First-principles data

DFT (r2SCAN) predicts that Ca4Mn3O10 [I4/mmm] has a magnetic moment of 0.18 μB/atom.
PBE+D4 gives Li2MgSb2O7 [I4/mmm] (at 9 GPa) a calculated band gap of 1.14 eV.
PET-MAD-S 1.6 (machine-learned potential) gives In3AlP2As2 [R3m] (+1.5% uniaxial strain along [1-100]) a cell volume per atom of 25.8 Å3/atom.
DFT (PBEsol) gives D022-TiGa3 [I4/mmm] (+1.6% biaxial strain in the (100) plane, other dimensions held) (remark: doubtful) a mean biaxial stress (tension positive) of 3.678 GPa.